First-principles data

Ta2Te (C2/m); r2SCAN; universal anisotropy: 0.56